Calculated properties

Within r2SCAN, boundary diffusion of Nb in hcp Ru along the (10-11)[1-210] symmetric tilt boundary (remark: this method missed its lab check) is found to have a segregation energy relative to the most stable site in bulk Ru (negative = favourable) of -0.40 eV.